Computed values

| Crystal | Symmetry | System | Functional | Remark | Result |
|---|---|---|---|---|---|
| SiO2 on Si(111) (model 2) | - | O atom (bonded to 2 Si at 1.61 to 1.66 Å with an angle of 140°; 3.8 Å from the defect's centre; at the interface) at a Si dangling bond (backed by three Si, a centre of the Pb family) (charge 0; spin moment 1 μB; 1.6 Å into the Si from the interface) in a stack | HSE06 ΔSCF | atoms' shifts narrowly missed their lab check; one small model of the interface; the mean of any spin-split line | core-level O 1s binding-energy shift (relative to the mean line inside the amorphous SiO2 without the defect) -1.01 eV |
| amorphous SiO2 on amorphous InGaZnO4 (model 2) | - | O atom (bonded to 2 Si at 1.61 to 1.62 Å with an angle of 142°; 2.9 Å from the defect's centre; 2.4 Å into the amorphous SiO2 from the interface) at an O vacancy with added Cl (charge +1; 0.4 Å into the amorphous SiO2 from the interface) in a stack | HSE06 ΔSCF | atoms' shifts narrowly missed their lab check; one small model of the interface; includes a wider rearrangement of the stack | core-level O 1s binding-energy shift (relative to the same atom without the defect) -0.51 eV |
| amorphous In-Ga-Zn oxide (In:Ga:Zn = 2:1:2) | - | O atom (neighbours Ga at 1.87 Å (which has 4 O), Zn at 2.04 Å (4 O), In at 2.14 Å (5 O), In at 2.38 Å (6 O)), defect-free, quenched sample 5 | r2SCAN ΔSCF | not checked against measurements; a learned potential made the glass | core-level O 1s binding-energy shift (relative to its element's mean in the defect-free film) 0.72 eV |
| HfSiO4 | No. 141 | pair made of fluorine substituting for oxygen and yttrium substituting for hafnium, charge 0, atom: O with 1 Si at 1.61 Å, 1 Hf at 2.18 Å and 1 Y at 2.21 Å, 2.2 Å from the defect | r2SCAN ΔSCF | such values missed their lab check | core-level O 1s binding-energy shift (relative to the perfect crystal) -0.37 eV; initial-state part of the O 1s shift (relative to the perfect crystal) -0.46 eV; final-state (screening) part of the O 1s shift (relative to the perfect crystal) 0.09 eV |